First-principles data

formula & system & functional & remark & ΔE$_{removal}$ at the most favorable site found, with any ligands drawn from the surface [eV] \\
\hline
clean p(2×2)-reconstructed Si(100) surface with asymmetric (buckled) dimers after uptake of 5.1 HCl/nm² & removal of one surface atom as SiHCl(g), lateral cell area of 1.18 nm² & r2SCAN+rVV10 & not checked against measurements; a rebuilt layer, which a real surface needn't reach; an upper bound & 4.22 \\
initially bare Si0.5Ge0.5(100), with buckled dimers (p(2×2)), after adsorbing 4.9 HCl per nm² & removal of one surface atom as GeCl4(g), lateral cell area of 1.23 nm² & rev-vdW-DF2//r2SCAN+rVV10 & not checked against measurements; a rebuilt layer, which a real surface needn't reach; an upper bound; one random arrangement of the alloy & 4.53 \\